ReSTe [F4̄3m]; HSE12; theoretical energy gap: 0.75 eV